Computed values

crystal & space group & system & measured & method & remark & result \\
\hline
monoclinic UMgO2Cl4 & C2/m, #12 & - & - & HSE06 & - & calculated smallest direct gap 3.74 eV; calculated band gap including spin-orbit coupling 3.46 eV \\
CrSi2O7 & C2 & (201) surface, no spin & - & r2SCAN & - & surface energy per unit area 1.22 J m⁻² \\
triclinic Na4Sb2O5 & P-1, #2 & - & - & r2SCAN & - & shear modulus G 24 GPa; elastic modulus 61 GPa \\
pyrochlore Ti2Ho2O7 & - & non-spin-polarized & - & r2SCAN & - & volume per atom 11.6 Å^3/atom \\
CaF2-type NiSi2 & - & - & - & r2SCAN & - & shear modulus G 58 GPa; elastic modulus 156 GPa \\
trigonal PtAg7F4 & P3m1, #156 & non-spin-polarized & - & r2SCAN & - & volume per atom 14.7 Å^3/atom \\
Na2Hf6Ga3N4 & P3m1 & - & - & r2SCAN+rVV10 & the magnetic order is undecided & magnetic moment per atom 0.06 Bohr magnetons per atom \\
monoclinic CdBi2O4 & C2/m, #12 & - & - & HSE06 & - & calculated smallest direct gap 3.19 eV \\
GeO2 & Pbca & - & GeO2 (amorphous): optical gap = 5.63 eV & r2SCAN+rVV10 & - & calculated VBM–CBM gap 3.00 eV \\
tetragonal Hf4ScC4N & I4/mmm, #139 & - & - & r2SCAN & - & volume per atom 12.3 Å^3/atom \\
triclinic C31P2S15F96 & P1, #1 & - & - & r2SCAN+rVV10 & - & volume per atom 13.0 Å^3/atom \\
trigonal WHf2Sc6C8 & P-31m, #162 & - & - & r2SCAN & - & magnetic moment per atom 0.00 Bohr magnetons per atom \\